Calculated properties

Task: estimate the hybrid DFT (HSE06) result for monoclinic AsCdPSr₂ (P2₁/m, #11).
Answer: mean distance from Cd to its 3 nearest neighbours 2.694 Å

Task: estimate the DFT (r2SCAN) result for orthorhombic Ca₄ZnCd₃Si₄ (calcium zinc cadmium silicide) (Imm2, #44).
Answer: mean distance from Cd to its 3 nearest neighbours 2.572 Å